Calculated properties

Ga3ZnCa2 (No. 187); r²SCAN; E_f: -0.51 eV per atom
aluminum tantalate (No. 12); r²SCAN; E_f: -3.21 eV per atom
Ga5CuS8 (No. 111); r²SCAN; E_f: -0.78 eV per atom
CsMn(CN)3 (Fm-3m); r²SCAN; E_f: -0.24 eV per atom
NiMgP (No. 62); r²SCAN; E_f: -0.65 eV per atom
rock-salt YTe (Fm-3m); r2SCAN+rVV10; E_f: -1.53 eV per atom
Zr4HfC4 (No. 87); r²SCAN; E_f: -0.94 eV per atom
Al2Mn3B2 (No. 10); r²SCAN; E_f: -0.34 eV per atom
CsS3 (No. 2); r²SCAN; E_f: -0.67 eV per atom
SrPbTi2O6 (Amm2); r²SCAN; E_f: -2.99 eV per atom
V2O3F (No. 63); r2SCAN+U; E_f: -2.67 eV per atom
Al8Sr3 (No. 71); r²SCAN; E_f: -0.26 eV per atom